Calculated properties

4H-carborundum (space group #186), B_{i}, 4H polytype, charge +2, spin 1/2, about C3v symmetry, nucleus: B with 3 C at 1.66 to 1.67 Å and 3 Si at 2.15 Å, part of the defect and with the most spin / r2SCAN on HSE06 geometries (remark: in a test radical the isotropic part was over 25% off the all-electron value) / ¹¹B Fermi contact term A_iso: 284 MHz / axial part b of the boron-11 hyperfine tensor (where A∥ = a + 2b): 30.1 MHz
methylated silica glass (SiCOH) with equal numbers of methyl groups and Si atoms (simulation cell Si22C22O33H66), reaction Si-O + HF → Si-F + H-O of one molecule with one Si-O bond, at one 1.63 Å bond picked for a low transition state, with the attacked Si bonded to 3 O and 1 C, and the leaving O to 2 Si at an angle of 132° to the bond, in the product / r2SCAN+rVV10 (remark: the glass is a bond-switching model) / QTAIM charge of the attacked Si center: 3.16 e / net Bader charge on the departing O: -1.46 e / atoms-in-molecules (AIM) net charge of the molecule's fluorine: -0.86 e / Bader charge q(H) of the transferred atom: 0.65 e
HfO2:Y (Pca2₁, 12.5% cation-site substitution, 3.12% of O sites vacant for charge balance), (111) film at +2% biaxial strain, one quasi-random Hf28Y4O62 cell / r2SCAN+rVV10 / average Bader charge of Y: 2.25 e / average Bader charge of Hf: 2.72 e / average Bader charge of O: -1.38 e
diamond cubic elemental silicon (space group #227), Ti_{i}, charge +1, 3 unpaired electrons, no free-carrier scattering / HSE06 (partly with r2SCAN force constants) + T-matrix and Boltzmann transport (remark: the same calculation in r2SCAN missed its lab check on dopants that give free carriers; leaves out scattering by the defect's spin or reorientation) / critical defect concentration for a 10% drop in κL at 300 K: 1.1e+19 per cm³ / critical defect concentration for a 50% drop in κL at 300 K: 1.7e+20 per cm³